With r²SCAN+rVV10, we obtain for the SrMg2N2(0001) [P-3m1]/As2Te3(001) [C2/m] interface a work of separation of 0.521 J/m^2, a shortest interatomic distance across the interface of 2.66 Å and an interfacial dipole shift of -0.975 eV.
Calculations on the LiF(100) [Fm-3m]/NaLuS2(0001) [R-3m] interface, coincidence cell 2 with r²SCAN+rVV10 yield a work of separation of 0.318 J/m^2, a shortest interatomic distance across the interface of 2.27 Å and an interfacial dipole shift of 0.360 eV.
Calculations on the Hf(0001) [P63/mmc]/MnAs(10-11) [P63/mmc] interface with r²SCAN+rVV10 yield a work of separation of 3.37 J/m^2, a shortest interatomic distance across the interface of 2.56 Å and a work function difference (Hf minus MnAs) of -0.387 eV.
Calculations on the ZrO2(110) [Fm-3m]/Ca2Al2O5(010) [Ima2] interface with r²SCAN+rVV10 yield a work of separation of 2.04 J/m^2, a shortest interatomic distance across the interface of 1.76 Å and an interfacial dipole shift of -0.760 eV.